| formula | case | functional | remark | result |
|---|---|---|---|---|
| gaseous AlEt | name: ethylaluminium | binary-encounter-Bethe (BEB) theory on G0W0 levels//ωB97X-D3(BJ) | not checked against measurements | total cross section for ionization by electron impact at 8 eV 0.0979 Å²; total cross section for ionization by electron impact at 10 eV 0.820 Å²; total cross section for ionization by electron impact at 12 eV 1.50 Å²; total cross section for ionization by electron impact at 15 eV 2.95 Å²; total cross section for ionization by electron impact at 20 eV 5.41 Å²; total cross section for ionization by electron impact at 30 eV 8.39 Å² |
| gaseous V(OiPr) | name: isopropoxovanadium | binary-encounter-Bethe (BEB) theory on G0W0 levels//ωB97X-D3(BJ) | not checked against measurements | total cross section for ionization by electron impact at 8 eV 0.280 Å²; total cross section for ionization by electron impact at 10 eV 0.929 Å²; total cross section for ionization by electron impact at 12 eV 1.84 Å²; total cross section for ionization by electron impact at 15 eV 3.56 Å²; total cross section for ionization by electron impact at 20 eV 6.89 Å²; total cross section for ionization by electron impact at 30 eV 11.4 Å² |
| gaseous P(NH2)(NHtBu)2 | name: aminobis(tert-butylamino)phosphine | binary-encounter-Bethe (BEB) theory on Hartree-Fock orbitals with an ωB97M-V threshold | not checked against measurements | total cross section for ionization by electron impact at 8 eV 0.0259 Å²; total cross section for ionization by electron impact at 10 eV 0.546 Å²; total cross section for ionization by electron impact at 12 eV 1.36 Å²; total cross section for ionization by electron impact at 15 eV 3.74 Å²; total cross section for ionization by electron impact at 20 eV 10.3 Å²; total cross section for ionization by electron impact at 30 eV 20.4 Å² |
| gaseous ZrClBr | name: bromochlorozirconium | binary-encounter-Bethe (BEB) theory on G0W0 levels//ωB97X-D3(BJ) | not checked against measurements | total cross section for ionization by electron impact at 8 eV 0.0616 Å²; total cross section for ionization by electron impact at 10 eV 0.593 Å²; total cross section for ionization by electron impact at 12 eV 1.40 Å²; total cross section for ionization by electron impact at 15 eV 3.89 Å²; total cross section for ionization by electron impact at 20 eV 7.21 Å²; total cross section for ionization by electron impact at 30 eV 10.9 Å² |
| gaseous TiCpF2 | name: (cyclopentadienyl)difluorotitanium | binary-encounter-Bethe (BEB) theory on Hartree-Fock orbitals with an ωB97M-V threshold | not checked against measurements | total cross section for ionization by electron impact at 8 eV 0.000967 Å²; total cross section for ionization by electron impact at 10 eV 0.129 Å²; total cross section for ionization by electron impact at 12 eV 0.769 Å²; total cross section for ionization by electron impact at 15 eV 1.65 Å²; total cross section for ionization by electron impact at 20 eV 4.23 Å² |
| gaseous YF2 | name: yttrium difluoride | binary-encounter-Bethe (BEB) theory on G0W0 levels//ωB97X-D3(BJ) | not checked against measurements | total cross section for ionization by electron impact at 8 eV 0.444 Å²; total cross section for ionization by electron impact at 10 eV 1.02 Å²; total cross section for ionization by electron impact at 12 eV 1.46 Å²; total cross section for ionization by electron impact at 15 eV 2.06 Å²; total cross section for ionization by electron impact at 20 eV 3.42 Å²; total cross section for ionization by electron impact at 30 eV 5.05 Å² |
| gaseous Cu(allyl) | name: (allyl)copper | binary-encounter-Bethe (BEB) theory on G0W0 levels//ωB97X-D3(BJ) | not checked against measurements | total cross section for ionization by electron impact at 8 eV 0.0411 Å²; total cross section for ionization by electron impact at 10 eV 0.449 Å²; total cross section for ionization by electron impact at 12 eV 1.14 Å²; total cross section for ionization by electron impact at 15 eV 2.54 Å²; total cross section for ionization by electron impact at 20 eV 4.97 Å²; total cross section for ionization by electron impact at 30 eV 8.48 Å² |
| gaseous Zr(NEtMe)4 | name: tetrakis(ethylmethylamido)zirconium (TEMAZ) | binary-encounter-Bethe (BEB) theory on G0W0 levels//ωB97X-D3(BJ) | not checked against measurements | total cross section for ionization by electron impact at 8 eV 0.177 Å²; total cross section for ionization by electron impact at 10 eV 1.74 Å²; total cross section for ionization by electron impact at 12 eV 3.80 Å²; total cross section for ionization by electron impact at 15 eV 9.21 Å²; total cross section for ionization by electron impact at 20 eV 21.0 Å²; total cross section for ionization by electron impact at 30 eV 37.5 Å² |
| gaseous MoCp(CO) | name: carbonyl(cyclopentadienyl)molybdenum | binary-encounter-Bethe (BEB) theory on G0W0 levels//ωB97X-D3(BJ) | not checked against measurements; a ground state's spin is unsure | total cross section for ionization by electron impact at 8 eV 0.771 Å²; total cross section for ionization by electron impact at 10 eV 2.14 Å²; total cross section for ionization by electron impact at 12 eV 3.77 Å²; total cross section for ionization by electron impact at 15 eV 6.42 Å²; total cross section for ionization by electron impact at 20 eV 11.1 Å²; total cross section for ionization by electron impact at 30 eV 17.4 Å² |
| gaseous α-terpinene | name: 1-isopropyl-4-methyl-1,3-cyclohexadiene | binary-encounter-Bethe (BEB) theory on G0W0 levels//ωB97X-D3(BJ) | not checked against measurements | total cross section for ionization by electron impact at 8 eV 0.0441 Å²; total cross section for ionization by electron impact at 10 eV 0.523 Å²; total cross section for ionization by electron impact at 12 eV 1.31 Å²; total cross section for ionization by electron impact at 15 eV 4.02 Å²; total cross section for ionization by electron impact at 20 eV 10.1 Å²; total cross section for ionization by electron impact at 30 eV 19.0 Å² |
| gaseous Co(CO)2(NO)(NH3) | name: amminedicarbonyl(nitrosyl)cobalt | binary-encounter-Bethe (BEB) theory on G0W0 levels//ωB97X-D3(BJ) | not checked against measurements; spin-contaminated | total cross section for ionization by electron impact at 8 eV 0.0805 Å²; total cross section for ionization by electron impact at 10 eV 0.680 Å²; total cross section for ionization by electron impact at 12 eV 1.36 Å²; total cross section for ionization by electron impact at 15 eV 2.38 Å²; total cross section for ionization by electron impact at 20 eV 5.18 Å²; total cross section for ionization by electron impact at 30 eV 10.1 Å² |